First-principles data

Q: What does HSE12 give for monoclinic ordered Pb<sub>2</sub>SnSTe<sub>0.5</sub>Se<sub>1.5</sub> [C2]?
A: The calculated band gap is 0.67 eV.

Task: estimate the r²SCAN result for tetragonal LaIr<sub>2</sub>Al<sub>2</sub> [I4/mmm].
Answer: resistivity times mean free path, ρλ (along c) 8.602 10⁻¹⁶ Ω m²

Q: What does MVS give for Co3NiV2Si6 [Fmm2]?
A: The calculated band gap is 0.00 eV.

Q: What does r²SCAN give for orthorhombic PbTi<sub>2</sub>SnO<sub>6</sub> [Amm2] (biaxially strained by +3.6% in the (001) plane)?
A: The static dielectric constant is 75.3.